Calculated properties

crystal & symmetry & method & E$_{g}$^DFT (half-Heusler) [eV] \\
\hline
CoPdP & P4/nmm & the relaxation of a second structure type (r2SCAN) & 0.00 \\
tetragonal NiRhAs & P4/nmm & the relaxation of a second structure type (r2SCAN) & 0.00 \\